Calculated properties

the reaction Ru(C2H5)Cp(CO)2* → Ru(cyclo[CCHCHCHCH])(C2H5)(CO)2* + H* on Ru(10-15) was studied in harmonic transition-state theory on RPBE//rev-vdW-DF2, where its log10 of the forward rate constant in s⁻¹ (200 °C) equals 9.2, its log10 of the forward rate constant in s⁻¹ (300 °C) equals 9.7, its log10 of the forward rate constant in s⁻¹ (400 °C) equals 10.1, its log10 of the backward rate constant in s⁻¹ (300 °C, per site at unit coverages) equals -1.1 and its log10 of the reaction probability per collision from the gas (300 °C) equals -3.3.